First-principles data

Calculations on Fe2WCSn in P4/mmm (on the lattice of Fe2CrCSn) with r²SCAN+SOC yield a calculated band gap of 0.00 eV.
With PET-OMat-S (machine-learned potential), we obtain for UNiSn5 in P4/mmm a C44 of 11.22 GPa, a Voigt-Reuss-Hill Poisson ratio ν_VRH of 0.379, a longitudinal wave velocity of the polycrystalline aggregate of 3.115 km s⁻¹, a vt (polycrystal) of 1.376 km s⁻¹ and an elastic Debye temperature θD of 161.6 K.